DFT results

Crystal, Symmetry, Functional, Magnetic anisotropy constant [MJ/m³], Magnetic anisotropy energy [meV per magnetic atom]
AlCrSe₃, P2₁/m, r2SCAN + spin-orbit coupling, 0.020, 0.015